Task: estimate the RPBE on rescaled r²SCAN geometries result for interstitial F in NiSi2 [Fm-3m] (under 1 bar each of HF and H2, if no compound forms) (remark: not checked against measurements).
Answer: log10 of the fluorine solubility (atoms per host atom) at 100 °C -39.7, log10 of the fluorine solubility (atoms per host atom) at 400 °C -24.0 and log10 of the fluorine solubility (atoms per host atom) at 800 °C -16.7

Task: estimate the r²SCAN+rVV10 on rescaled r²SCAN geometries result for interstitial F in NbB2 [P6/mmm] (under 1 bar each of HF and H2, if no compound forms) (remark: not checked against measurements; the real crystal is probably full of vacancies, unlike this ideal one).
Answer: log10 of the fluorine solubility (atoms per host atom) at 100 °C -85.9, log10 of the fluorine solubility (atoms per host atom) at 400 °C -49.8 and log10 of the fluorine solubility (atoms per host atom) at 800 °C -33.0